Simulation summary

RhIrRu4Si2 (P-4m2) / DFT-PBEsol / enthalpy of formation: -0.05 eV per atom
TiZr2C2 (P4/mbm) / WC / DOS within ~0.2 eV of EF: 0.825 states/eV per atom
Ti2Zr2CN3 (R3m), +2.4% uniaxial strain along [0001] / DFT-PBEsol / average volume per atom: 10.9 Å³/atom
NiCoFe5Mn (Immm), -1.5% biaxial strain in the (001) plane / DFT-PBEsol / lattice parameter a: 5.467 Å / lattice constant b: 5.538 Å / c lattice constant: 5.739 Å / theoretical density: 8.636 g/cm3 / nearest-neighbor distance averaged over all atoms: 2.417 Å / min. Fe–1NN distance: 2.417 Å
TaBiCa2O6 (Fm-3m) / vdW-DF-cx / directional harmonic mean hole mass ⟨1/mh*⟩⁻¹: 0.346 m₀
Zn3Ni7 (C2/m), spins ferromagnetic / DFT-PBEsol / lattice parameter a: 12.71 Å / lattice constant b: 3.584 Å / c lattice constant: 4.968 Å / theoretical density: 9.163 g/cm3 / nearest-neighbor distance averaged over all atoms: 2.454 Å / angle β between the conventional lattice vectors a and c: 103.7 deg
AlB5N3As3 (Amm2) / GFN1-xTB (tight binding) (remark: doubtful: it relaxed to a cell whose proportions differ from the given one's by over 8%) / average volume per atom: 12.5 Å³/atom
RhFeLa2O6 (R-3) / DFT (r2SCAN) / largest on-site spin moment: 3.984 μ_B / median energy of optical excitations: 4.567 eV
PtSn2S6 (C2/m), -1% biaxial strain in the (001) plane / optPBE-vdW / energy relative to the unstrained structure: 1.194 meV atom⁻¹ / half-trace of the in-plane stress tensor (compression negative): -0.776 GPa
NiCo2Fe5 (R3m), +3.6% biaxial strain in the (0001) plane / PBEsol+DMFT / largest local d moment surviving at long times in the paramagnet: 2.338 μ_B / max. d-shell μ_inst: 2.644 μ_B
GaIn3NAs3 (R3m), at 2 GPa / SCAN+rVV10 / DOS within ~0.2 eV of EF: 0.117 states/eV per atom
CrZrSb (Pnma) / hybrid DFT (HSE06) / largest on-site spin moment: 3.774 μ_B
Ga6As3P2Sb (Cm), +2% uniaxial strain along [001] / PET-MAD-S 1.6 (machine-learned potential) / energy relative to the unstrained structure: 3.368 meV atom⁻¹ / uniaxial stress σ (positive in tension): 2.325 GPa
Ni2PdRuB2 (Fmm2), -2.4% biaxial strain in the (010) plane / DFT-PBEsol (remark: doubtful: the average over energy may be far from the value at the Fermi level itself, and can even change the other way) / DOS within ~0.2 eV of EF: 0.424 states/eV per atom
HBr (Fm-3m) / r2SCAN+D3(BJ) / theoretical density: 4.741 g/cm3 / nearest-neighbor distance averaged over all atoms: 2.420 Å / lattice parameter a: 4.840 Å / minimum H–neighbor distance d_min: 2.420 Å [measured: HBr (cubic, Fm-3m): density = 2.78 g/cm³ (100 K)]
Sn2Te (Cmcm) / r2SCAN+rVV10 / average volume per atom: 36.2 Å³/atom
Sc2ZnSb4 (P-4m2), -0.8% biaxial strain in the (001) plane / DFT-PBEsol (remark: doubtful) / energy relative to the unstrained structure: 1.059 meV atom⁻¹
Be2Si2P3As (P1), P1 order with 58% unlike pairs / r2SCAN+rVV10 / conduction-band effective mass: 0.30 m₀
MnO (R-3m), -3.6% biaxial strain in the (0001) plane / DFT-PBEsol (remark: doubtful) / strain component in the direction normal to (0001): 4.341 %
Pt3Al (Pm-3m), +1.6% biaxial strain in the (110) plane / hybrid DFT (HSE06) / computed Eg: 0.00 eV
Al2Zn3S5Se (R3) / hybrid DFT (HSE06) / computed Eg: 3.42 eV
YCu4Al2 (I4/mmm) / DFT (r2SCAN) / average volume per atom: 14.7 Å³/atom
GaPd5Zr (P4/mmm) / PET-OMat-S (machine-learned potential) / lowest optical phonon frequency at Γ (imaginary shown as negative): 101.3 cm^-1
Co3RhC (Pm-3m) / DFT-PBEsol / average volume per atom: 10.4 Å³/atom